Computed values

r2SCAN run on VWCN [R3m], +1% uniaxial strain along [0001] finished: mean atomic volume = 9.9 Å³ per atom
PBE run on W3MoB8 [P3m1], under uniaxial strain of +0.8% in the [0001] direction finished: mean atomic volume = 9.3 Å³ per atom